Sr-Ni-Ga compound Sr$_{3}$Ni$_{2}$Ga$_{3}$ in #63, (0 4 1)-oriented surface, non-spin-polarized
functional: r2SCAN
remark: perhaps lowered by a distortion
surface energy: 0.60 J/m²

beta-brass (CuZn) in #221, (1 1 0)-oriented surface
functional: RPBE
remark: relaxed again to a volume 9% larger than its try's
adsorption energy of N by RPBE: 1.22 eV

calcium platinum silicide (Ca$_{2}$PtSi) in #11, (1 0 $\bar{1}$)-oriented surface
functional: r2SCAN
surface energy: 0.62 J/m²

Lu$_{8}$FeGe$_{3}$O$_{20}$ in #1
functional: HSEsol
volume: 13.1 Å³ per atom

Bi$_{3}$TeS$_{6}$ in #11
functional: LDA
net moment: 0.00 μB per atom

strontium hafnium titanium oxide (Sr$_{24}$Hf$_{5}$TiO$_{36}$) in #147
functional: r2SCAN0
calculated band gap: 6.02 eV

barium bismuth oxide (Ba$_{2}$Bi$_{2}$O$_{5}$) in #14
functional: r2SCAN+rVV10
volume: 18.3 Å³ per atom

NaNbO3 in Pna21
functional: the study of doping limits (r2SCAN, against HSE06's band edges)
n-type doping limit below the conduction-band bottom: -0.31 eV

Sc2Co5GaB2 in P4/mbm, (201) surface, no spin
functional: PBEsol
surface energy: 2.66 J/m²

orthorhombic Ba$_{2}$P$_{2}$O$_{7}$
functional: r2SCAN+rVV10
net moment: 0.00 μB per atom

Mn$_{2}$GeSe$_{4}$(1 0 0) surface in #62
functional: r2SCAN+rVV10
semilocal electron affinity: 5.07 eV
semilocal ionisation energy: 5.58 eV

Sc-Mg-Rh compound Sc$_{4}$MgRh in #216, neutral point defect Va$_\text{Sc}$, Sc-rich conditions
functional: r2SCAN
defect formation energy: 1.80 eV